Calculated properties

When the first-order saddle point on the gas-phase ligand-exchange pathway from SiH3N(CH3)2 + SiH2Cl2 to SiH3Cl + SiH2ClN(CH3)2 (singlet pathway) is calculated with ωB97X-D3(BJ), the length of the developing silicon–nitrogen bond is 1.84 angstrom and the Mayer bond order of the developing silicon–nitrogen bond is 0.80.
We ran ωB97X-D3(BJ) on the first-order saddle point on the gas-phase potential energy surface for C6H5NH2 + cyclo[OSiH2OSiH2] → C6H5NHSiH2OSiH2OH (singlet path; second reactant: a molecular model of a siloxane ring of two Si; surface modeled: silica) and found that its length of the developing silicon–nitrogen bond is 1.90 angstrom and its Mayer bond order of the developing silicon–nitrogen bond is 0.73.
We ran B3LYP-D4/C-PCM on the second intermediate in the aqueous cleavage of the Si-N bond of Si(NHSiH3)2F-NHSiH3 (a cluster model of silicon nitride) by NH3 (3 further explicit waters, etchant at 1 mol/L, associative path; at this point: adduct) and found that its Si–N distance to the leaving group is 2.025 angstrom, its silicon–oxygen distance in the new bond is 1.673 angstrom and its angle between the newly bound group and the leaving group at the reaction center is 85 degrees.
We ran B3LYP-D4/C-PCM on the third transition state in the aqueous cleavage of the Si-N bond of Si(NH2)3-NHSiH3 (a cluster model of silicon nitride) by HO2⁻ (keeping its O-O bond) (3 further explicit waters, etchant at 1 mol/L, associative path; at this point: Si-N breaks and H transfer) and found that its Si–N distance to the leaving group is 2.323 angstrom and its unsigned wavenumber of the imaginary mode is 516 cm⁻¹.
When the first reaction intermediate formed when H3PO4 breaks the Si-N bond of Si(CH3)2(NH2)-NHSiH3 (a model cluster for SiCN) in water (3 further explicit waters, etchant at 1 mol/L, associative path; at this point: adduct) is calculated with B3LYP-D4/C-PCM, the Si–N distance to the leaving group is 1.766 angstrom, the silicon–oxygen distance in the new bond is 1.859 angstrom and the angle between the newly bound group and the leaving group at the reaction center is 86 degrees.
We ran ωB97X-D3(BJ) on an intermediate of the gas-phase reaction C6H5NH2 + SiCl(OSiH3)3 → HCl + Si(OSiH3)3(NHC6H5) (singlet, whose only reacting bonds are the old H-N and the new Si-N; second reactant: a molecular model of a chloride; surface modeled: silica) and found that its separation of the silicon and nitrogen atoms between which the reaction forms a bond is 1.83 angstrom and its Si–N Mayer BO (bond made in the reaction) is 0.88.
We ran B3LYP-D4/C-PCM on intermediate 1 for Si-N cleavage of Si(NH2)F2-NH2 (Si3N4 cluster model) by H3PO4 in aqueous solution (3 further explicit waters, etchant at 1 mol/L, associative path; at this point: adduct) and found that its Si–N distance to the leaving group is 1.678 angstrom, its silicon–oxygen distance in the new bond is 1.921 angstrom and its angle between the newly bound group and the leaving group at the reaction center is 90 degrees.
When the first intermediate in the aqueous cleavage of the Si-N bond of Si(OPO(OH)2)(OH)2-NHSiH3 (a cluster model of nitride in phosphoric acid) by F⁻ (3 further explicit waters, etchant at 1 mol/L, associative path; at this point: adduct) is calculated with B3LYP-D4/C-PCM, the Si–N distance to the leaving group is 1.747 angstrom, the silicon–fluorine distance in the new bond is 1.712 angstrom and the angle between the newly bound group and the leaving group at the reaction center is 92 degrees.
When the gas-phase reaction MoOF4 + Si(NH2)4 → Mo(OSi(NH2)3)(NH2)F4 (second reactant: a molecular model of an amino group; surface modeled: silicon nitride) is calculated with ωB97X-D3(BJ), the distance in the product between the formerly bonded Si and N atoms is 3.38 angstrom, the BO_Mayer(Si–N) of the broken bond in the product is 0.00, the Mo-N distance in the product (new bond) is 1.91 angstrom, the Mayer bond order between the newly bonded Mo and N atoms in the product is 1.37, the Si-O distance in the product (new bond) is 1.69 angstrom and the Mayer bond order between the newly bonded Si and O atoms in the product is 0.89.
When the fifth intermediate in the aqueous cleavage of the Si-N bond of SiF3-N(SiH3)2 (a cluster model of silicon nitride) by NH2O⁻ (3 further explicit waters, etchant at 1 mol/L, associative path; at this point: adduct) is calculated with B3LYP-D4/C-PCM, the Si–N distance to the leaving group is 2.092 angstrom.
We ran B3LYP-D4/C-PCM on the second intermediate in the aqueous cleavage of the Si-N bond of SiF3-N(SiH3)2 (a cluster model of silicon nitride) by HO2⁻ (keeping its O-O bond) (3 further explicit waters, etchant at 1 mol/L, associative path; at this point: adduct) and found that its Si–N distance to the leaving group is 1.802 angstrom.
We ran B3LYP-D4/C-PCM on the second reaction intermediate for cleavage of the Si–N bond in Si(OH)3-NH2 (silicon nitride cluster model) by OH⁻ in aqueous solution (4 further explicit waters, etchant at 1 mol/L, associative path; at this point: adduct) and found that its Si–N distance to the leaving group is 2.002 angstrom.
We ran B3LYP-D4/C-PCM on the first intermediate in the aqueous cleavage of the Si-N bond of Si(NH2)2F-NHSiH3 (a cluster model of silicon nitride) by HO2⁻ (keeping its O-O bond) (3 further explicit waters, etchant at 1 mol/L, associative path; at this point: adduct) and found that its Si–N distance to the leaving group is 1.752 angstrom, its silicon–oxygen distance in the new bond is 1.839 angstrom and its angle between the newly bound group and the leaving group at the reaction center is 86 degrees.
When the first transition state in the aqueous cleavage of the Si-N bond of Si(NHSiH3)2F-NHSiH3 (a cluster model of silicon nitride) by water (helped by NH4⁺) (3 further explicit waters, etchant at 1 mol/L, associative path; at this point: Si-O forms) is calculated with B3LYP-D4/C-PCM, the Si–N distance to the leaving group is 1.711 angstrom, the unsigned wavenumber of the imaginary mode is 42 cm⁻¹, the r(Si–O, forming) is 2.575 angstrom and the angle between the forming bond and the leaving-group bond is 80 degrees.
We ran B3LYP-D4/C-PCM on the third intermediate in the aqueous cleavage of the Si-N bond of Si(NH2)(OH)2-N(SiH3)2 (a cluster model of silicon nitride) by HF (3 further explicit waters, etchant at 1 mol/L, associative path; at this point: adduct) and found that its Si–N distance to the leaving group is 2.143 angstrom, its silicon–fluorine distance in the new bond is 1.652 angstrom and its angle between the newly bound group and the leaving group at the reaction center is 84 degrees.
We ran ωB97X-D3(BJ) on the gas-phase reaction Si(CH3)3(N(CH3)2) + cyclo[CH2SiH2CH2SiH2] → Si(CH3)3(CH2SiH2CH2SiH2N(CH3)2) (second reactant: a molecular model of a carbosilane ring of two Si; surface modeled: a low-k organosilicate) and found that its distance in the product between the formerly bonded Si and N atoms is 4.54 angstrom and its BO_Mayer(Si–N) of the broken bond in the product is 0.00.
When the second transition state in the aqueous cleavage of the Si-N bond of SiCl(OH)2-NHSiH3 (a cluster model of nitride with leftover Cl) by H3PO4 (3 further explicit waters, etchant at 1 mol/L, associative path; at this point: 2 H transfers) is calculated with B3LYP-D4/C-PCM, the Si–N distance to the leaving group is 1.776 angstrom and the unsigned wavenumber of the imaginary mode is 789 cm⁻¹.
We ran ωB97X-D3(BJ) on the reactant complex of the gas-phase ligand exchange SiH3N(CH3)2 + AlH3 → SiH4 + AlH2(N(CH3)2) (total electron spin 0) and found that its r(Si–N) of the scissile bond is 1.79 angstrom, its Mayer bond order of the Si–N bond broken in the reaction is 0.89, its r(Al–H) of the scissile bond is 1.61 angstrom, its Mayer bond order of the Al–H bond broken in the reaction is 0.93, its separation of the silicon and hydrogen atoms between which the reaction forms a bond is 2.98 angstrom and its Si–H Mayer BO (bond made in the reaction) is 0.03.
We ran B3LYP-D4/C-PCM on the third intermediate in the aqueous cleavage of the Si-N bond of Si(OH)3-NH2 (a cluster model of silicon nitride) by water (6 further explicit waters, in pure water, associative path; at this point: adduct) and found that its Si–N distance to the leaving group is 1.985 angstrom.
We ran B3LYP-D4/C-PCM on the third intermediate in the aqueous cleavage of the Si-N bond of Si(NHSiH3)(OH)2-NHSiH3 (a cluster model of silicon nitride) by acid hydrolysis with H3O⁺ (3 further explicit waters, etchant at 1 mol/L, associative path; at this point: adduct) and found that its Si–N distance to the leaving group is 1.991 angstrom.
When the transition state of the gas-phase reaction Si(CH3)2(N(CH3)2)2 + SiH(OSiH3)3 → SiH(CH3)2(N(CH3)2) + Si(OSiH3)3(N(CH3)2) (singlet path; second reactant: a molecular model of a hydride; surface modeled: silica) is calculated with ωB97X-D3(BJ), the length of the developing silicon–nitrogen bond is 1.79 angstrom and the Mayer bond order of the developing silicon–nitrogen bond is 0.91.
When the third transition state in the aqueous cleavage of the Si-N bond of SiF3-N(SiH3)2 (a cluster model of silicon nitride) by water (helped by ethylenediamine) (3 further explicit waters, etchant at 1 mol/L, associative path; at this point: Si-O forms and H transfer) is calculated with B3LYP-D4/C-PCM, the Si–N distance to the leaving group is 1.775 angstrom, the unsigned wavenumber of the imaginary mode is 50 cm⁻¹, the r(Si–O, forming) is 2.859 angstrom and the angle between the forming bond and the leaving-group bond is 79 degrees.
When the second intermediate in the aqueous cleavage of the Si-N bond of Si(OSiH3)2(NH2)-NHSiH3 (a cluster model of silicon oxynitride) by HF with H3O⁺ (3 further explicit waters, etchant at 1 mol/L, its parts already together, associative path; at this point: adduct) is calculated with B3LYP-D4/C-PCM, the Si–N distance to the leaving group is 1.942 angstrom, the silicon–fluorine distance in the new bond is 1.642 angstrom and the angle between the newly bound group and the leaving group at the reaction center is 87 degrees.
When the ninth transition state in the aqueous cleavage of the Si-N bond of Si(NH2)3-NHSi(CH3)3 (a cluster model of SiCN) by H3PO4 (3 further explicit waters, etchant at 1 mol/L, associative path; at this point: Si-N breaks) is calculated with B3LYP-D4/C-PCM, the Si–N distance to the leaving group is 3.016 angstrom and the unsigned wavenumber of the imaginary mode is 62 cm⁻¹.